Simulation summary

With HSE06, we obtain for TaW [No. 67] an electronic DOS in a window of about ±0.2 eV centered on the Fermi energy of 0.546 states/eV per atom and an average electron speed at the Fermi level of 7.405 10⁵ m/s.